Computed values

O-vacancy defect in low-density a-InGaZnO₄ (5.24 g cm⁻³), S1 (168-atom structural model) by DD-PBE0 (remark: a learned potential made the glass; not checked against measurements; corrected for the glass's own relaxation) -> long-range migration barrier from the deepest site (charge +2) 1.37 eV